Simulation summary

Within r2SCAN+rVV10, AsAu₂Te in Cm is found to have a permittivity at 633 nm (ε1) of 7.8 and a permittivity at 633 nm (ε2) of 12.
Pt₂SbY₅ in I4/mcm was studied in r2SCAN, where its permittivity at 633 nm (ε1) equals -2.8 and its permittivity at 633 nm (ε2) equals 13.